First-principles data

Compound  Space group  System  Method  Remark  Result
C  Fd-3m  Be on C's site next to a vacancy of C, charge +1, spin 1/2, about Cs symmetry, nucleus: C with 4 C at 1.54 to 1.57 Å, 2.44 Å from the atom with the most spin  r2SCAN on HSE06 geometries  may not be the lowest state of this charge; in a test radical the isotropic part was over 25% off the all-electron value  isotropic ¹³C hyperfine coupling a 14.0 MHz; axial ¹³C hyperfine coupling b (A∥ = a + 2b) 2.64 MHz
4H-silicon carbide  -  (Ti_Si–Oᵢ) defect complex, 4H polytype, charge +1, spin 1/2, on the quasi-cubic site of Si, about Cs symmetry, nucleus: C with 4 Si at 1.88 to 1.89 Å, 2.9 Å from the atom with the most spin, mean of 2 alike  PBEsol on HSE06 geometries  -  isotropic ¹³C hyperfine coupling a 11.0 MHz; axial ¹³C hyperfine coupling b (A∥ = a + 2b) 5.12 MHz; net spin on the atom (in its Voronoi cell) 0.047 electrons